Computed values

## β-Si3N4 (space group P63/m), silicon interstitial, in its lowest form at each charge
DD-r²SCAN results
remark: not checked against measurements
(2+/+) level relative to the valence band maximum: 2.70 eV
pressure dependence of the (+2/+1) level above EV, d(ET − EV)/dP: 0 meV/GPa
rate of change with pressure of EC − ET for the (+2/+1) level: 14 meV/GPa

## 2H-WSe2, phosphorus replacing tungsten
G0W0 from r²SCAN + r²SCAN+rVV10 relaxation energies results
remark: a less sure level; not converged with the cell's size; not checked against measurements
acceptor ionization energy (0/-): 0.56 eV

## monoclinic HfO2, nickel replacing hafnium, net spin 2 μB at charge 0 and 1 μB at charge -1
hybrid DFT (HSE06) results
remark: the spin is unsure
acceptor ionization energy (0/-): 1.00 eV
(0/-) level's depth below the conduction band minimum: 4.72 eV

## ZnGaInO4 (space group P2/m), oxygen interstitial, with its cations ordered, net spin 0 μB at charge +2 and 1 μB at charge +1
hybrid DFT (HSE06) results
(2+/+) level relative to the valence band maximum: 0.45 eV
(2+/+) level's depth below the conduction band minimum: 2.57 eV